Computed values

monoclinic ordered In0.5Al0.25Ga0.25P0.5As0.5 (Pm, No. 6), superlattice period 1 + 1
functional: GGA-PBE
average bond length from Ga to its 4 closest atoms: 2.488 angstrom
average bond length from Al to its 4 closest atoms: 2.473 angstrom

orthorhombic ordered In0.5Ga0.5Sb0.75P0.25 (Cmm2, No. 35), superlattice period 1 + 1
functional: r2SCAN meta-GGA
average bond length from Ga to its 4 closest atoms: 2.614 angstrom

monoclinic ordered In0.5Al0.25Ga0.25As (Pm, No. 6), superlattice period 1 + 1
functional: GGA-PBEsol
average bond length from Ga to its 4 closest atoms: 2.467 angstrom
average bond length from Al to its 4 closest atoms: 2.465 angstrom

In2AlGaN4 (Pm), 2 + 2 superlattice
functional: GGA-PBEsol
average bond length from Ga to its 4 closest atoms: 1.955 angstrom
average bond length from Al to its 4 closest atoms: 1.917 angstrom

AlGaP2O8 (C2), 1 + 1 superlattice
functional: DFT-LDA
average bond length from Ga to its 4 closest atoms: 1.811 angstrom
average bond length from Al to its 4 closest atoms: 1.734 angstrom

orthorhombic ordered AgIn0.5Ga0.5Se2 (P2221, No. 17), superlattice period 2 + 2
functional: r2SCAN meta-GGA
average bond length from Ga to its 4 closest atoms: 2.428 angstrom

InGaN2 (Cm)
functional: GGA-PBEsol
average bond length from Ga to its 4 closest atoms: 1.981 angstrom

InGaPAs (Pmm2), 1 + 1 superlattice
functional: r2SCAN meta-GGA
average bond length from Ga to its 4 closest atoms: 2.437 angstrom